Calculated properties

According to linear response in PBEsol, LaGa4 (I4/mmm) has an electron-phonon coupling constant of 0.48.

At the a learned potential, harmonic, on a structure that the potential relaxed and DFT didn't level, BiCl3 (P-3) shows a minimum optical mode frequency at Γ from a machine-learning force field (MLFF, imaginary modes negative) of 57 cm⁻¹, an ω_max(Γ) (MLIP, no LO-TO splitting) of 302 cm⁻¹, a minimum phonon frequency over cell-doubling q-points with a machine-learned interatomic potential (negative values denote imaginary frequencies) of 20 cm⁻¹, an imaginary soft-mode frequency from an ML potential (most negative value, 0 if none) of 0 cm⁻¹, a maximum phonon frequency (machine-learning potential) of 322 cm⁻¹ and an average vibrational frequency calculated with a machine-learned force field of 147 cm⁻¹.

At the r²SCAN level, Cd(N3)2 (R-3m) (remark: without LO-TO splitting) shows a top zone-centre optical mode of 2220 cm⁻¹.

At the r2SCAN+rVV10 level, K2SnBi (P4/mmm) shows a calculated band-gap energy of 0.00 eV.